First-principles data

Formula	Space group	Method	Direction-averaged hole mass mh (harmonic mean) [m₀]	Energy relative to the composition-weighted average of Cd3Se2S and Mg3Se2S in their Cmc21 forms [meV atom⁻¹]
Mg5CdSe4S2	#8	DFT-LDA	0.557	2.542